First-principles data

## product complex of the gas-phase reaction MoO2Br2 + Si(OH)3(Si(OH)3) → MoO2(Si(OH)3)Br + SiBr(OH)3, singlet; second reactant: a molecular model of an oxygen vacancy, which is an Si-Si bond; surface modeled: silica
ωB97M-V//ωB97X-D3(BJ) results
remark: not checked against measurements
H − H(separated reactants) at 298 K: -88.0 kJ/mol

## beta-Ga₂O₃, Li-Ti pair (Li_{Ga}–Ti_{Ga}), charge 0, spin 1/2, on the Ga site with 4 O at a mean 1.84 Å and the Ga site with 6 O at a mean 2.00 Å, about C1 symmetry, nucleus: Ga with 4 O at 1.83 to 1.86 Å, 3.31 Å from the atom with the most spin
HSE06 results
remark: the isotropic part lacks core polarization
⁶⁹Ga principal hyperfine coupling constant (smallest in magnitude): -14.4 MHz
⁶⁹Ga A-tensor eigenvalue of intermediate magnitude: -15.8 MHz
⁶⁹Ga principal hyperfine coupling constant (largest in magnitude): -16.1 MHz

## bilayer of BiTeBr (Br-Bi-Te from the bottom) on BiTeBr (Te-Bi-Br from the bottom) midway between AbC AcB and AbC BaC stacking, site order: bottom to top, uppercase = anion
LDA results
remark: not checked against measurements
ΔE vs. AbC AcB stacking: 19.29 meV per unit cell
vertical distance between the nearest atomic planes of adjacent layers: 2.943 Å

## reaction Rh(EtCp)(chd)* → Rh(cyclo[CH2CHCHCHCHCH])(EtCp)* + H* on Rh(111) precovered with 1.3 (EtCp) per nm², 1.57 nm² cell, chd: 1,3-cyclohexadiene
harmonic transition-state theory on optB88-vdW//rev-vdW-DF2 results
remark: the same calculation in rev-vdW-DF2 missed its lab check on clean surfaces' barriers; may be too fast, as any rise to the separated fragments isn't counted
log10 of the forward rate constant in s⁻¹ at 200 °C: 6.0
log10 of the forward rate constant in s⁻¹ at 300 °C: 7.1
log10 of the forward rate constant in s⁻¹ at 400 °C: 7.9